Computed values

Crystal; Case; Method; Remark; E_act vs. separately adsorbed reactants [eV]
the reaction Zr(CH3)2Cp2* + H* → Zr(CH3)Cp2* + CH4* on Si-terminated ZrSi2(021) (axes c < a < b); -; r2SCAN+rVV10//rev-vdW-DF2; the same calculation in rev-vdW-DF2 missed its lab check; 1.48
the reaction Ru(acac)2(CO)2* + O* → Ru(acac)(CO)2* + CH3C(O)2CHC(CH3)O* on Ru(0001) precovered with 5.0 O per nm²; 1.59 nm² cell, acac: acetylacetonate; r2SCAN+rVV10//rev-vdW-DF2; "the same calculation in rev-vdW-DF2 missed its lab check on clean surfaces' barriers; a lower path, on which other bonds change too, may exist; only an estimate, as no saddle converged"; 1.48
surface reaction N2H4(ads) + Cl(ads) → NH2NH(ads) + HCl(ads) on Ir(111) bearing 7.8 preadsorbed Cl per nm²; surface cell area 1.03 nm²; r2SCAN+rVV10//rev-vdW-DF2; "the same calculation in rev-vdW-DF2 missed its lab check on clean surfaces' barriers; the layer rearranges into a higher form than its reference, and a lower one may exist; the barrier may be too high, as the path starts above the reactants' lowest state; the search may have missed a lower arrangement of the layer"; 1.29
elementary reaction Ta(NH)Br3* + H* → Ta(NH)Br2* + HBr* on ε-TaN(10-11) with N termination; -; r2SCAN+rVV10//rev-vdW-DF2; "the same calculation in rev-vdW-DF2 missed its lab check; the path's real top is probably higher; only an estimate, as no saddle converged"; 1.87
reaction Co(iPr-amd)* + O* → Co* + CH3CH(CH3)NC(CH3)(O)NCH(CH3)CH3* on Co(0001); iPr-amd: N,N'-diisopropylacetamidinate; r2SCAN+rVV10//rev-vdW-DF2; "the same calculation in rev-vdW-DF2 missed its lab check; its magnetic state may differ from rev-vdW-DF2's; the path's real top is probably higher; only an estimate, as no saddle converged"; 1.94
reaction Al(C2H5)3Cl* + TiCpCl2* → Ti(C2H5)CpCl2* + Al(C2H5)2Cl* on Al-terminated Al3Ti(110); -; RPBE//rev-vdW-DF2; only an estimate, as no saddle converged; 1.71
the reaction Rh(CH3)(CO)2* + H* → Rh(CO)2* + CH4* on Rh(100); -; RPBE//rev-vdW-DF2; "the saddle is only one stage's, and another may be higher; DFT didn't follow the whole path"; 0.29
bimolecular surface reaction of WBr5 and AlH2 adsorbates to WBr4 and AlH2Br adsorbates on the (110) face of tungsten; -; r2SCAN+rVV10//rev-vdW-DF2; "the same calculation in rev-vdW-DF2 missed its lab check; the path may rise further; a much lower path may exist; only an estimate, as no saddle converged; further bonds break past the saddle"; 3.76
the reaction Al(N(CH3)2)3* + ZrCl4* → Al(N(CH3)2)3Cl* + ZrCl3* on Al-terminated D023-ZrAl3(110); -; r2SCAN+rVV10//rev-vdW-DF2; the same calculation in rev-vdW-DF2 missed its lab check; 1.54
reaction hfac* + HI* → Hhfac* + I* on Cu(111); Hhfac: hexafluoroacetylacetone (enol), hfac: hexafluoroacetylacetonate; r2SCAN+rVV10//rev-vdW-DF2; "the same calculation in rev-vdW-DF2 missed its lab check; the path may rise further; only an estimate, as no saddle converged"; 0.05
reaction ScCp3* + H* → ScCp2* + CpH* on Sc/Si-terminated ScSi(010) (axes c < a < b); -; optB88-vdW//rev-vdW-DF2; "the same calculation in rev-vdW-DF2 missed its lab check; an adsorbate's ring lies on the surface, and has nearly left its metal; the barrier may be far too high, as the path may not begin at the reactant's lowest pose; only an estimate, as no saddle converged"; 0.95
the reaction Co(Cp)* + H* → Co* + CpH* on Co/Si-terminated CoSi2(110); -; optB88-vdW//rev-vdW-DF2; "the same calculation in rev-vdW-DF2 missed its lab check; the saddle is only one stage's, and another may be higher; DFT didn't follow the whole path"; 0.91